Compound & Space group & Case & Theory & Remark & Result \\
\hline
a-Si:H (10% H, H12Si108 cell) & - & one Ar atom, at the bottleneck of one cell, ring of 12 Si atoms, centered 2.18 Å from the nearest atom of the unperturbed glass, shortest Ar–Si distance 2.61 Å & r2SCAN+rVV10 & a learned potential made the glass & hop distance over the barrier 3.3 angstrom; net displacement of the most displaced host atom in the barrier-crossing event 0.5 angstrom; migration energy E_m for that individual jump from its shallower side, computed with coarser settings 0.62 eV; energy barrier for that single jump from its lower-energy side at coarser settings 2.77 eV \\
Ag_6/GaAs(110) (clean surface) & - & prior to any reaction with the substrate & PBEsol & the same calculation in r2SCAN+rVV10 missed its lab check; a larger cell may hold a lower, longer shape; the flat form isn't level & energy of the heaped or upright form less the flat-lying form 0.34 eV \\
GeSi3 & P-4m2 & interstitial As atom, ordered phase of the alloy, optimal growth conditions for incorporation, As chemical potential -0.24 eV relative to its elemental reference & r2SCAN with HSE06 band edges & a lower state may be missing; the defect may not keep this charge in a larger cell; not checked against measurements & defect formation energy ΔH_D,q (q = -2, E_F = E_V) 6.45 eV \\
single W adatom on 1L-MoSe2 & - & prior to any reaction with the substrate & HSE06+D3(BJ)//r2SCAN+rVV10 & the same calculation in r2SCAN+rVV10 missed its lab check; rests on an intact structure that is metastable against reacting with the surface & energy released on adsorbing a free atom from vacuum (positive if exothermic) 1.78 eV \\
interstitial C inside the layer in free-standing monolayer InSe & - & - & HSE06 & the same atoms are lower as another defect; such sites, shapes and spins missed their lab check & net spin polarization N_↑ − N_↓ in the 0 charge state 0.0 μB; nearest-neighbour C–Se distance in charge state 0 2.00 angstrom; atomic charge of C by Bader partitioning, total charge 0 -1.15 e; net spin polarization N_↑ − N_↓ in the -1 charge state 1 μB; nearest-neighbour C–In distance in charge state -1 2.13 angstrom; atomic charge of C by Bader partitioning, total charge -1 -1.19 e \\
the gas-phase dissociative electron attachment e⁻ + TaCl3(OEt) → TaCl2(OEt) + Cl⁻ & - & - & PBE0-D3(BJ)//ωB97X-D3(BJ) & not checked against measurements & thermochemical threshold at 0 K 0.84 eV \\
LuPd2Si2 & I4/mmm & - & LAK & not checked against measurements & Sharvin conductance per unit area through the (001) plane 0.835 ×10¹⁵ S/m²; Sharvin conductance per unit area through the (100) plane 0.583 ×10¹⁵ S/m²; Sharvin conductance per unit area through the (110) plane 0.556 ×10¹⁵ S/m²; Sharvin conductance per unit area through the (101) plane 0.636 ×10¹⁵ S/m²; Sharvin conductance per unit area through the (111) plane 0.579 ×10¹⁵ S/m²; ballistic conductance per area, mean over all planes 0.679 ×10¹⁵ S/m² \\
RhCl3/Al(CH3)2Cl/H2 thermal ALD of RhAl (dosed in that order) on Al/Rh-terminated RhAl(110) & - & doses: 10 Pa for 2 s then 100 Pa for 10 s then 100 Pa for 10 s, with 5 s purges & a mean-field microkinetic model on optB88-vdW//rev-vdW-DF2 (worse than guessing on published processes) & this model missed its lab check; growth from the precursor alone may be false; saturation is unsure, as dense layers rebuild the surface; self-limited growth; the cycles swing, perhaps falsely, and their mean is taken & net growth per cycle (GPC) of Al at 100 °C 3.4 atoms/nm²; net growth per cycle (GPC) of Rh at 100 °C 3.4 atoms/nm² \\